DFT results

r2SCAN meta-GGA run on RuNiLiSi(110) surface (F-43m) finished: adsorption energy of whole H2O in r2SCAN = -0.67 eV